First-principles data

As$_2$TeSeCl$_2$ [P-1, no. 2] by PET-OMat-S+D3(BJ) (machine-learned potential) (remark: doubtful: the cell and its end members may not have kept one structure) → energy relative to the composition-weighted average of AsSeCl and AsTeCl in their C2/m forms 3.908 meV/atom
Mg$_2$YLu$_2$In [P3m1, no. 156] by DFT-HSE06 → isotropic aggregate V$_P$ 3.877 km s⁻¹, isotropic aggregate V$_S$ 2.281 km s⁻¹, elastic Debye temperature θ$_D$ 254.0 K
ordered W$_{0.5}$Mo$_{0.5}$Pt [P4/mmm, no. 123], at the lattice parameters of WMoRh$_2$ by DFT (LDA) (remark: doubtful) → Fermi-surface average of v$_F$ 3.806 10⁵ m/s
ordered Ga$_{0.2}$In$_{0.8}$As$_{0.6}$Sb$_{0.4}$ [R3m, no. 160] by PET-MAD-S 1.6 (machine-learned potential) → minimum optical phonon frequency ω$_{min}$ at the Γ point (imaginary modes negative) 29.33 cm^-1
PdAu$_2$Ga [Fmmm, no. 69] by DFT-HSE06 → density of electronic states g(E) within roughly 0.4 eV on either side of the Fermi level 0.260 states/eV per atom
BrCl [Cmcm, no. 63], -0.5% equibiaxial strain in (100) by rVV10 (remark: doubtful: it relaxed to a cell whose proportions differ from the given one's by over 8%) → strain energy E$_s$ 0.232 meV/atom, average in-plane stress (tensile positive) -0.236 GPa
Zr$_3$STe$_5$ [P3m1, no. 156] by SCAN+rVV10 → cell volume per atom 29.6 Å³ per atom
BaMg$_3$S$_4$ [P6$_3$/mmc, no. 194] by DFT-r2SCAN (remark: without LO-TO splitting) → highest optical phonon frequency at Γ 368 cm^-1
Ra4SO3 [C2/m] by PET-MAD-S 1.6+D3(BJ) (machine-learned potential) → shear modulus (VRH average) 17.65 GPa, isotropic Young's modulus in the Voigt–Reuss–Hill (VRH) scheme 46.98 GPa, maximum zone-centre vibrational frequency of the computational cell 395.8 cm^-1, energy relative to the composition-weighted average of RaO and RaS in their P63/mmc forms 58.09 meV/atom, Hill-averaged Poisson ratio 0.331, isotropic aggregate V$_P$ 3.058 km s⁻¹
ordered AlAs$_{0.6}$Sb$_{0.4}$ [I-4m2, no. 119] by DFT-r2SCAN → minimum optical phonon frequency ω$_{min}$ at the Γ point (imaginary modes negative) 59.78 cm^-1, isotropic average of the lattice thermal conductivity tensor at 300 K 37.20 W/m·K, in-plane (⊥ c) lattice thermal conductivity at 300 K 44.08 W/m·K, average κ$_L$ at 300 K (isotopically pure) 37.79 W/m·K
Sc$_4$AlC$_2$Sb [P-6m2, no. 187] by r²SCAN-L → calculated energy band gap 0.00 eV
Hf2H4Se3S [Cm] by SevenNet-0+D3(BJ) (machine-learned potential) (remark: doubtful: it relaxed to a cell whose proportions differ from the given one's by over 8%) → shear modulus (VRH average) 19.12 GPa, isotropic Young's modulus in the Voigt–Reuss–Hill (VRH) scheme 46.92 GPa, maximum zone-centre vibrational frequency of the computational cell 4164 cm^-1, Hill-averaged Poisson ratio 0.227, isotropic aggregate V$_P$ 2.989 km s⁻¹, isotropic aggregate V$_S$ 1.777 km s⁻¹
ordered Ga$_{0.25}$Al$_{0.75}$N [P-4m2, no. 115], +1% equibiaxial strain in (100) by PET-OMat-S (machine-learned potential) → cell volume per atom 11.1 Å³ per atom
ordered Mg$_{0.4}$Cd$_{0.6}$Se$_{0.4}$S$_{0.6}$ [Cm, no. 8] by PET-OMat-S (machine-learned potential) → B$_0$ 50 GPa
Ag2HgCl2Br2 [C2], +2.25% shear strain between [001] and [010] by DFT-HSE06 → calculated min. direct gap 2.553 eV
Li$_2$MgBrCl$_3$ [Amm2, no. 38] by PET-OMat-S (machine-learned potential) → formation energy per atom -1.91 eV/atom
Mg3Zn3S2Se4 [Cm], +1% uniaxial strain along [010] by DFT-HSE06 (remark: without LO-TO splitting) → highest optical phonon frequency at Γ 344 cm^-1
K$_2$ThSb$_2$ [P-3m1, no. 164] by DFT-HSE06 → B$_0$ 19 GPa
wurtzite MgTe [P6$_3$mc, no. 186], [11-20] axis strained uniaxially by -3% by HLE16 → calculated min. direct gap 3.323 eV; vs experiment: unstrained MgTe (β, wurtzite, P63mc): band gap 3.49 eV (direct)
InAl$_2$N$_3$ [I-4m2, no. 119] by DFT (LDA) → calculated min. direct gap 1.764 eV
ordered Ta$_{0.5}$Nb$_{0.5}$P [Pmm2, no. 25], -0.75% equibiaxial strain in (010) by r²SCAN+rVV10+SOC → density of electronic states g(E) within roughly 0.2 eV on either side of the Fermi level 0.089 states/eV per atom, strain energy E$_s$ 1.951 meV/atom, average in-plane stress (tensile positive) -2.655 GPa
ordered Sr$_{0.5}$Ca$_{0.5}$SnN$_2$ [P4mm, no. 99] by DFT-PBEsol (remark: without LO-TO splitting) → highest optical phonon frequency at Γ 697 cm^-1
SrZn$_2$Bi$_2$ [C2/m, no. 12] by DFT-PBEsol → cell volume per atom 28.4 Å³ per atom
AlBN2 [Pmn21], -1.5% biaxial strain in the (001) plane by DFT-HSE06 → calculated energy band gap 5.77 eV